Calculated properties

With optB86b-vdW on r2SCAN geometries, we obtain for Zn solute in hexagonal TaN (tantalum nitride) [P-62m] (rich limits set by the pure elements or spontaneous vacancies, ignoring other compounds) (remark: the same calculation in r2SCAN missed its lab check; may not be converged with the cell's size; this route is in doubt) an activation energy for Ta-vacancy-mediated diffusion at equilibrium under Ta-rich conditions, referenced to the most stable site of 6.92 eV and an equilibrium activation energy for diffusion by the Ta vacancy mechanism, relative to its most stable site (N-rich limit) of 4.24 eV.
With r²SCAN, we obtain for Sn solute in cubic TaC (tantalum carbide) [Fm-3m] (rich limits set by the pure elements or spontaneous vacancies, ignoring other compounds) (remark: this method missed its lab check) an activation energy for Ta-vacancy-mediated diffusion at equilibrium under Ta-rich conditions, referenced to the most stable site of 7.70 eV, an equilibrium activation energy for diffusion by the C vacancy mechanism, relative to its most stable site (Ta-rich limit) of 6.47 eV, an equilibrium activation energy for diffusion by the Ta vacancy mechanism, relative to its most stable site (C-rich limit) of 7.07 eV and an activation energy for C-vacancy-mediated diffusion at equilibrium under C-rich conditions, referenced to the most stable site of 8.36 eV.